Calculated properties

ScNi2 (Fd-3m) was studied in DFT-r2SCAN, where its atomisation energy per atom equals 4.92 eV per atom.

Experiment gives Pb (Fm-3m) a cohesive energy of 2.04 eV per atom (fcc). Within DFT-r2SCAN, Pb (Fm-3m) is found to have an atomisation energy per atom of 2.82 eV per atom.

Ga2SnGeS6 (Fdd2) was studied in r2SCAN+rVV10, where its atomisation energy per atom equals 3.80 eV per atom.

CaZnOS (P63mc) was studied in r2SCAN+rVV10, where its atomisation energy per atom equals 4.57 eV per atom.